DFT results

PET-OMat-S (machine-learned potential) run on CeZrNi4 [F-43m] (remark: without LO-TO splitting) finished: highest optical phonon frequency at Γ = 289 1/cm